DFT results

Rh₂Cl₂I₃Br [P1, No. 1]
functional: r²SCAN+D3(BJ)
highest Γ-point phonon frequency of the simulation cell: 287.7 cm-1
energy relative to the composition-weighted average of RhClI₂ and RhClBr₂ in their C2/m forms: 2.256 meV/atom

ZnSe (zinc selenide) [P6₂22, No. 180]
functional: vdW-DF3-opt1
highest Γ-point phonon frequency of the simulation cell: 235.0 cm-1

ZrRbKClI₃Br₂ [P1, No. 1]
functional: r²SCAN
highest Γ-point phonon frequency of the simulation cell: 296.0 cm-1
energy relative to the composition-weighted average of Rb₂ZrClI₃Br₂ and K₂ZrClI₃Br₂ in their Cm forms: -0.373 meV/atom

Ba4Cd [P-1]
functional: MACE-MPA-0 (machine-learned potential)
highest Γ-point phonon frequency of the simulation cell: 84.81 cm-1

strontium molybdenum tungsten oxide Sr₂MoWO₆ [P1̄, No. 2]
functional: PET-MAD-S 1.6 (machine-learned potential)
highest Γ-point phonon frequency of the simulation cell: 702.6 cm-1

AlGa₃P₂As₂ [Cm, No. 8]
functional: HSE06
highest Γ-point phonon frequency of the simulation cell: 434.9 cm-1

ZnC₄H₄Se₃S [P1, No. 1]
functional: r²SCAN
highest Γ-point phonon frequency of the simulation cell: 3069 cm-1
energy relative to the composition-weighted average of ZnC₄H₄S₄ and ZnC₄H₄Se₄ in their C2 forms: 1.26 meV/atom

In₂Ge₂O₇ (indium germanate) [P2₁/c, No. 14]
functional: r²SCAN
highest Γ-point phonon frequency of the simulation cell: 1059 cm-1

MnCo₂Ni₂ intermetallic [C2/m, No. 12]
functional: HSE06
remark: doubtful
highest Γ-point phonon frequency of the simulation cell: 265.9 cm-1

MoRuNi₂ intermetallic [C2/m, No. 12]
functional: SevenNet-l3i5 (machine-learned potential)
highest Γ-point phonon frequency of the simulation cell: 253.0 cm-1

GaPGeS [P3m1, No. 156]
functional: r²SCAN+D3(BJ)
highest Γ-point phonon frequency of the simulation cell: 382.4 cm-1

Zr₆Ta₃Ir₂Rh intermetallic [Cmmm, No. 65]
functional: PET-MAD-S 1.6 (machine-learned potential)
highest Γ-point phonon frequency of the simulation cell: 214.1 cm-1
energy relative to the composition-weighted average of Zr₂TaRh and Zr₂TaIr in their P4/mmm forms: -4.489 meV/atom